{"compound": "the gas-phase oxidative addition RhCl(CO) + H2S → RhH(SH)Cl(CO)", "method": "ωB97X-D3(BJ)", "r(S···H) in the product (cleaved bond) [Å]": 2.72, "Mayer bond order of the broken S-H bond in the product": 0.04, "r_Rh–S (new bond, product geometry) [Å]": 2.22, "Rh–S Mayer bond order in the product (new bond)": 1.21, "r_Rh–H (new bond, product geometry) [Å]": 1.50, "Rh–H Mayer bond order in the product (new bond)": 0.94}
{"compound": "gas-phase oxidative addition of H2S to RhH(CO)3 to form RhH2(SH)(CO)3", "method": "ωB97X-D3(BJ)", "remark": "the path may end in a higher isomer of the product", "r(S···H) in the product (cleaved bond) [Å]": 4.02, "Mayer bond order of the broken S-H bond in the product": 0.07, "r_Rh–S (new bond, product geometry) [Å]": 2.44, "Rh–S Mayer bond order in the product (new bond)": 0.89, "r_Rh–H (new bond, product geometry) [Å]": 1.58, "Rh–H Mayer bond order in the product (new bond)": 0.84}